In2 Mg1 Pt2 (No. 59)
functional: r²SCAN
bandwidth of hyperbolic dispersion: 0.00 eV
mean imaginary dielectric constant ε₂ due to interband transitions at wavelengths of 800 to 2500 nm: 30

Cu4 Zn4 Zr3 (No. 71)
functional: r²SCAN
bandwidth of hyperbolic dispersion: 0.00 eV
mean imaginary dielectric constant ε₂ due to interband transitions at wavelengths of 800 to 2500 nm: 46

Cu5 La2 Pt1 (No. 63)
functional: r²SCAN
bandwidth of hyperbolic dispersion: 0.00 eV
mean imaginary dielectric constant ε₂ due to interband transitions at wavelengths of 800 to 2500 nm: 44

BaCa2Cu (Cmcm)
functional: r²SCAN
bandwidth of hyperbolic dispersion: 0.00 eV
mean imaginary dielectric constant ε₂ due to interband transitions at wavelengths of 800 to 2500 nm: 33

Ge1 Pt3 Si4 Sr2 (No. 115)
functional: r²SCAN
bandwidth of hyperbolic dispersion: 0.00 eV
mean imaginary dielectric constant ε₂ due to interband transitions at wavelengths of 800 to 2500 nm: 36

Sr2Pt6BSb (R-3m)
functional: r²SCAN
bandwidth of hyperbolic dispersion: 0.00 eV
mean imaginary dielectric constant ε₂ due to interband transitions at wavelengths of 800 to 2500 nm: 42

Mg1 Rh3 Ta2 (No. 123)
functional: r²SCAN
bandwidth of hyperbolic dispersion: 0.00 eV
mean imaginary dielectric constant ε₂ due to interband transitions at wavelengths of 800 to 2500 nm: 40

Cu3 In1 Sr2 (No. 69)
functional: r²SCAN
bandwidth of hyperbolic dispersion: 0.00 eV
mean imaginary dielectric constant ε₂ due to interband transitions at wavelengths of 800 to 2500 nm: 33

Ba2 Pd1 Rh3 Sn4 (No. 115)
functional: r²SCAN
bandwidth of hyperbolic dispersion: 0.00 eV
mean imaginary dielectric constant ε₂ due to interband transitions at wavelengths of 800 to 2500 nm: 36

Ga1 La2 Pt2 (No. 15)
functional: r²SCAN
bandwidth of hyperbolic dispersion: 0.00 eV
mean imaginary dielectric constant ε₂ due to interband transitions at wavelengths of 800 to 2500 nm: 44

Ga1 Mg1 Pt5 (No. 123)
functional: r²SCAN
bandwidth of hyperbolic dispersion: 0.00 eV
mean imaginary dielectric constant ε₂ due to interband transitions at wavelengths of 800 to 2500 nm: 41

Ti2PdZn (I4/mmm)
functional: r²SCAN
bandwidth of hyperbolic dispersion: 0.00 eV
mean imaginary dielectric constant ε₂ due to interband transitions at wavelengths of 800 to 2500 nm: 33

Y4Ru3Ga (P4/mmm)
functional: r²SCAN
bandwidth of hyperbolic dispersion: 0.00 eV
mean imaginary dielectric constant ε₂ due to interband transitions at wavelengths of 800 to 2500 nm: 28

Ag3 Zn4 (No. 71)
functional: r²SCAN
bandwidth of hyperbolic dispersion: 0.00 eV
mean imaginary dielectric constant ε₂ due to interband transitions at wavelengths of 800 to 2500 nm: 14

P3 Sc4 Se1 (No. 65)
functional: r²SCAN
bandwidth of hyperbolic dispersion: 0.00 eV
mean imaginary dielectric constant ε₂ due to interband transitions at wavelengths of 800 to 2500 nm: 2.9

ScNiZn (Pnma)
functional: r²SCAN
bandwidth of hyperbolic dispersion: 0.00 eV
mean imaginary dielectric constant ε₂ due to interband transitions at wavelengths of 800 to 2500 nm: 46